First-principles data

Formula	Space group	Case	Method	Remark	Result
c-indium sesquioxide	-	N substitutional on O next to a Ti substitutional on In, net charge 0, at the In lattice position having 6 O atoms 2.13 to 2.23 Å away	r2SCAN	-	Bader atomic charge at a single O site (distance to defect centre: 2.2 Å) -1.28 e; Bader atomic charge at a single O site (distance to defect centre: 2.3 Å) -1.30 e; Bader atomic charge at a single O site (distance to defect centre: 2.4 Å) -1.28 e; Bader atomic charge at a single O site (distance to defect centre: 2.5 Å) -1.28 e; Bader atomic charge at a single In site (distance to defect centre: 2.6 Å) 1.89 e; q_Bader(In) averaged over 2 atoms 2.9 Å from the defect center 1.89 e
a-SiO2 (4.1 OH/nm²)	-	surface O atom (bonded to H and Si, and to Zn of the adsorbate; donating an H bond to O; 1.2 Å below the adsorbate-free surface's top heavy atom) beside the adsorbed product of the step O-H* + O-ZnMe* → (O)2Zn* + CH4 (earlier: ZnMe2 binds at O-H and loses Me as CH4), surface coverage 0.69 nm⁻²	r²SCAN on r²SCAN+rVV10 geometries	one small patch, and a learned potential made the glass; the surface is metastable, as it has a lower form; the product may have lower forms	atoms-in-molecules (AIM) charge on O in the ground state -1.48 e; Bader charge on core-ionised O, counting the hole's positive charge -0.88 e
hydroxylated hexagonal La2O3(0001), with 10.0 OH per nm²	-	surface O atom (bonded to 3 La, and to Si of the adsorbate; 0.1 Å below the adsorbate-free surface's top heavy atom) beside reacted SiMe3Cl (split into C3H9Si (on O) and Cl (on La)), coverage 0.83 per nm²	r²SCAN on r²SCAN+rVV10 geometries	one of several forms of this termination; the surface is metastable, as it has a lower form; other products may be lower	atoms-in-molecules (AIM) charge on O in the ground state -1.56 e
monoclinic hafnium dioxide	P2_1/c	Sn substitutional on Hf next to a Zr substitutional on Hf, q = 0	r2SCAN	-	Bader atomic charge at a single O site (distance to defect centre: 4.0 Å) -1.34 e; Bader atomic charge at a single O site (distance to defect centre: 4.1 Å) -1.35 e; Bader atomic charge at a single Hf site (distance to defect centre: 4.6 Å) 2.65 e
Si0.5Ge0.5(100)-(2×1) with the dangling bond of every dimer atom saturated by one Cl	-	O atom (bonded to Si and Ge of the surface) of reacted O3 (split into 2 × O (on Si) and O (on Ge and Si)), surface coverage 0.82 nm⁻²	r²SCAN on r²SCAN+rVV10 geometries	one random arrangement of the alloy; other products may be lower	atoms-in-molecules (AIM) charge on O in the ground state -1.46 e; Bader charge on core-ionised O, counting the hole's positive charge -0.87 e; ΔN_Bader of the adsorbate (core-hole state minus ground state, overestimates charge transfer) 0.42
α-aluminium oxide	R-3c	Ga substitutional on Al next to a Ga substitutional on Al, q = 0	r2SCAN	-	q_Bader(O) averaged over 3 atoms 1.5 Å from the defect center -1.54 e; q_Bader(O) averaged over 6 atoms 2.8 Å from the defect center -1.58 e; q_Bader(Al) averaged over 5 atoms 2.9 Å from the defect center 2.52 e
amorphous InGaZnO4 with 6.9 OH per nm²	-	surface O atom (bonded to Ga and 2 In; 3.2 Å below the adsorbate-free surface's top heavy atom) beside the adsorbed product of the step O-H* + O-ZnEt* → (O)2Zn* + C2H6 (earlier: ZnEt2 binds at O-H and loses Et as C2H6), coverage 0.86 per nm²	r²SCAN on r²SCAN+rVV10 geometries	one small patch, and a learned potential made the glass; the surface is metastable, as it has a lower form; the product may have lower forms	atoms-in-molecules (AIM) charge on O in the ground state -1.26 e; Bader charge on core-ionised O, counting the hole's positive charge -0.80 e
Pt(111) surface with a 1/4 ML (2×2) oxygen overlayer in fcc hollow sites	-	O atom (in C9H9O3Ru; bonded to C; O-C 1.17 Å; one of 2 alike) of the adsorbed product of the step Ru(dmbd)(CO)3 → C9H9O3Ru* + H* (Ru(dmbd)(CO)3 dissociates at a C-H bond of one of the diene's methyls; dmbd = 2,3-dimethylbutadiene), surface coverage 0.94 nm⁻²	r²SCAN on r²SCAN+rVV10 geometries	the program warned about the relaxation's electronic state; the product may have lower forms	atoms-in-molecules (AIM) charge on O in the ground state -1.13 e; Bader charge on core-ionised O, counting the hole's positive charge -0.73 e; ΔN_Bader of the adsorbate (core-hole state minus ground state, overestimates charge transfer) 0.85; peak-to-peak variation of the initial-state oxygen 1s shift among like atoms 0.16 eV
alpha-quartz germanium oxide	-	Al substitutional on Ge next to a P substitutional on Ge, charge 0, atom: O with 1 P at 1.50 Å and 1 Al at 1.81 Å, 1.5 Å from the defect	r2SCAN	-	QTAIM atomic charge of O in the ground state -1.57 e; Bader charge difference Δq of O (defective minus pristine crystal) -0.31 e
β-Si3N4(0001) with 6.0 NH2 and 6.0 NH per nm²	-	O atom (in C2CoNO3; bonded to C; one of 2 alike) of the adsorbed product of the step Co(CO)3(NO) → Co(CO)2(NO)* + CO, coverage 0.67 per nm²	r²SCAN on r²SCAN+rVV10 geometries	the product may have lower forms	atoms-in-molecules (AIM) charge on O in the ground state -1.18 e
pristine W(110)	-	O atom (in C5H7CuO2; bonded to C and Cu) of the adsorbed product of the step Cu(acac)2 → Cu(acac)* + acac*, surface coverage 0.88 nm⁻²	r²SCAN on r²SCAN+rVV10 geometries	the product may have lower forms	atoms-in-molecules (AIM) charge on O in the ground state -1.18 e; Bader charge on core-ionised O, counting the hole's positive charge -0.76 e; ΔN_Bader of the adsorbate (core-hole state minus ground state, overestimates charge transfer) 0.89
fluorinated w-ZnO(10-10), 11.9 F nm⁻²	-	O atom (bonded to H and C; donating an H bond to O) of intact adsorbed acetic acid, surface coverage 0.75 nm⁻²	r²SCAN on r²SCAN+rVV10 geometries	the surface is metastable, as it has a lower form	atoms-in-molecules (AIM) charge on O in the ground state -1.23 e; Bader charge on core-ionised O, counting the hole's positive charge -0.71 e; ΔN_Bader of the adsorbate (core-hole state minus ground state, overestimates charge transfer) 0.21
HfZrO4	Pc	La on Hf's site next to a vacancy of O, polar orthorhombic phase, Hf and Zr in alternate (001) planes, charge -3, on the O site with 2 Hf at 2.04 to 2.13 Å and 1 Zr at 2.17 Å	r2SCAN	the vacancy's electrons may be shared out unevenly	Bader atomic charge at a single O site (distance to defect centre: 2.4 Å) -1.32 e; Bader atomic charge at a single O site (distance to defect centre: 2.6 Å) -1.34 e; Bader atomic charge at a single Zr site (distance to defect centre: 2.7 Å) 1.81 e; q_Bader(O) averaged over 2 atoms 2.7 Å from the defect center -1.33 e; Bader atomic charge at a single Hf site (distance to defect centre: 2.7 Å) 1.99 e; Bader atomic charge at a single O site (distance to defect centre: 2.9 Å) -1.33 e
rhombohedral lanthanum aluminum oxide	-	Sr substitutional on La next to a Sr substitutional on La, q = 0	r2SCAN	-	Bader atomic charge at a single O site (distance to defect centre: 3.2 Å) -1.56 e; q_Bader(O) averaged over 3 atoms 3.3 Å from the defect center -1.56 e; q_Bader(O) averaged over 4 atoms 4.2 Å from the defect center -1.57 e; Bader atomic charge at a single O site (distance to defect centre: 4.3 Å) -1.57 e; Bader atomic charge at a single O site (distance to defect centre: 4.4 Å) -1.57 e; Bader atomic charge at a single O site (distance to defect centre: 5.5 Å) -1.56 e
AlN(10-10), with one OH on each top Al and one H on each top N	-	surface O atom (bonded to Al, and to Ti of the adsorbate; level with the adsorbate-free surface's top heavy atom) beside the adsorbed product of the step O-H* + Ti(NMe2)4 → O-Ti(NMe2)3* + HNMe2, coverage 1.08 per nm²	r²SCAN on r²SCAN+rVV10 geometries	the surface is metastable, as it has a lower form; the product may have lower forms	atoms-in-molecules (AIM) charge on O in the ground state -1.39 e; Bader charge on core-ionised O, counting the hole's positive charge -0.83 e
bixbyite yttrium(III) oxide	-	Ca substitutional on Y next to an O monovacancy, charge q = -1, host site Y (CN 6, d(Y–O) = 2.28 Å)	r2SCAN	leaves out electrons in basins with no nucleus	Bader atomic charge at a single O site (distance to defect centre: 3.6 Å) -1.49 e; Bader atomic charge at a single Y site (distance to defect centre: 3.6 Å) 2.19 e; Bader atomic charge at a single O site (distance to defect centre: 3.7 Å) -1.48 e; Bader atomic charge at a single O site (distance to defect centre: 3.8 Å) -1.49 e; q_Bader(Y) averaged over 2 atoms 4.4 Å from the defect center 2.19 e
TiSi2(001) (Strukturbericht C54, clean surface)	-	O atom (in C6O5W; bonded to C; O-C 1.15 Å; one of 2 alike) of reacted W(CO)6 (split into C6O5W (on Si and Ti) and O (on Si and Ti)), surface coverage 0.64 nm⁻²	r²SCAN on r²SCAN+rVV10 geometries	the thin slab distorts; the surface is metastable, as it has a lower form; other products may be lower	atoms-in-molecules (AIM) charge on O in the ground state -1.14 e; peak-to-peak variation of the initial-state oxygen 1s shift among like atoms 0.08 eV
Ge(100)-(2×1), with one OH and one H on each dimer, and every OH on the same side of the row	-	surface O atom (bonded to H, and to Si of the adsorbate; donating an H bond to O; 0.1 Å below the adsorbate-free surface's top heavy atom; one of 2 alike) beside reacted SiH2I2 (split into H3IO2Si (with H2O2 from the slab, with no bond to the surface), H (on Ge) and I (on Ge)), coverage 0.78 per nm²	r²SCAN on r²SCAN+rVV10 geometries	other products may be lower	atoms-in-molecules (AIM) charge on O in the ground state -1.52 e; Bader charge on core-ionised O, counting the hole's positive charge -0.90 e; peak-to-peak variation of the initial-state oxygen 1s shift among like atoms 0.30 eV
monoclinic zirconium oxide	P2_1/c	Cl substitutional on O next to a Ga substitutional on Zr, net charge 0, at the O lattice position having 3 Zr atoms 2.05 to 2.16 Å away	r2SCAN	-	Bader atomic charge at a single O site (distance to defect centre: 3.4 Å) -1.36 e; Bader atomic charge at a single Zr site (distance to defect centre: 3.5 Å) 2.60 e; Bader atomic charge at a single O site (distance to defect centre: 3.5 Å) -1.30 e; Bader atomic charge at a single O site (distance to defect centre: 3.7 Å) -1.36 e; Bader atomic charge at a single O site (distance to defect centre: 3.9 Å) -1.30 e; Bader atomic charge at a single O site (distance to defect centre: 4.0 Å) -1.31 e
amorphous SiO2 sandwiched between Ru(0001) electrodes with 1.1 additional O atoms/nm²	-	O atom (bonded to 1 Nb at 1.98 Å and 3 Ru at 2.14 to 2.20 Å; bonded to the added Nb; 1.5 Å outside the electrode's outer plane) at Nb on Si's site (2.5 Å into the amorphous SiO2 from the electrode's outer plane) in a stack	r2SCAN	one small model of the interface	oxygen net charge from Bader partitioning of the ground-state density -1.09 e
bare (10-10) face of GaN	-	O atom (in O4Ru; bonded to Ru, and to N of the surface) of reacted RuO4 (split into O3Ru (on Ga and N) and O (on Ga)), surface coverage 1.01 nm⁻²	r²SCAN on r²SCAN+rVV10 geometries	other products may be lower	atoms-in-molecules (AIM) charge on O in the ground state -0.58 e
hydroxylated anatase TiO2(001) at a terminal OH coverage of 4.7 nm⁻²	-	surface O atom (bonded to 2 Ti, and to Ti of the adsorbate; 1.1 Å below the adsorbate-free surface's top heavy atom) beside the adsorbed product of the step O-H* + Ti(OMe)4 → O-Ti(OMe)3* + MeOH, surface coverage 0.78 nm⁻²	r²SCAN on r²SCAN+rVV10 geometries	the real surface's full reconstruction is left out; the product may have lower forms	atoms-in-molecules (AIM) charge on O in the ground state -1.17 e; Bader charge on core-ionised O, counting the hole's positive charge -0.76 e
tetragonal strontium titanium oxide	-	Tc substitutional on Ti, charge +3, atom: O with 1 Tc at 1.86 Å, 1 Ti at 2.16 Å and 4 Sr at 2.75 to 2.90 Å, 1.9 Å from the defect	r2SCAN	-	QTAIM atomic charge of O in the ground state -1.12 e; Bader charge difference Δq of O (defective minus pristine crystal) 0.19 e
zircon-type ZrSiO4	-	P substitutional on Si next to a Zr monovacancy, charge -3, atom: O with 1 P at 1.50 Å and 1 Zr at 2.10 Å, 1.5 Å from the defect	r2SCAN	-	QTAIM atomic charge of O in the ground state -1.47 e; Bader charge difference Δq of O (defective minus pristine crystal) 0.01 e
ZrN (zirconium mononitride)	Fm-3m	O at a vacancy trap on the N sublattice, O adjacent to 6 Zr	r2SCAN	-	Bader charge on O -1.53 e; volume of the O atom's Bader basin 11.8 Å^3